compound; symmetry; system; method; isotropic ¹³C hyperfine coupling a [MHz]; axial ¹³C hyperfine coupling b (A∥ = a + 2b) [MHz]; net spin on the atom (in its Voronoi cell) [electrons]
4H-silicon carbide; P6₃mc, no. 186; complex of interstitial N and interstitial H, 4H polytype, charge +1, spin 1/2, about Cs symmetry, nucleus: C with 1 H at 1.09 Å, 1 N at 1.35 Å and 2 Si at 1.87 Å, 1.35 Å from the atom with the most spin; PBEsol on HSE06 geometries; -4.59; 18.4; 0.146